DFT results

According to r2SCAN, BaAg$_2$SnS$_4$(010) (I222) (top layer 2 S, then BaAg$_2$Sn, from the bulk band edges) has a CBM depth below vacuum of 4.34 eV. According to r²SCAN+U, the (100) facet of Sr2TiMoO6 (strontium titanium molybdenum oxide) (C2/m) (outermost layer 2 O, subsurface Sr2TiMoO2, from the bulk band edges) has a CBM depth below vacuum of 4.30 eV. According to r2SCAN, Cu$_2$GaBS$_4$(101) (I$\bar{4}$) (top layer Cu, then S, from the bulk band edges) has a CBM depth below vacuum of 3.06 eV. According to HSE06, fibrous red P(001) (P$\bar{1}$) (top layer P, then 3 P, from the bulk band edges) has a CBM depth below vacuum of 3.69 eV.